Calculated properties

Within r²SCAN, the (110) surface of Zr4NO in I41md (10.7 Å film) is found to have a density of electronic states g(E) within roughly 0.2 eV on either side of the Fermi level of 0.924 states/eV per atom.
AgAl3Ta2 in P63/mmc was studied in r2SCAN+SOC, where its density of electronic states g(E) within roughly 0.4 eV on either side of the Fermi level equals 0.250 states/eV per atom.